{"compound": "La6SeSO6", "space_group": "R3", "method": "HSE06", "formation energy [eV per atom]": -3.23}